Computed values

| compound | system | functional | minimum Ta-Si distance [Å] | QTAIM (Bader) atomic charge of the Ta solute [e] | solute-induced expansion normal to the boundary (relative to the clean boundary) [Å] |
|---|---|---|---|---|---|
| Ta substituting for Mo at the (112)[1-10] symmetric tilt grain boundary in C11b MoSi2 | 2.44 solute atoms per nm² | r2SCAN | 2.61 | 1.02 | 0.05 |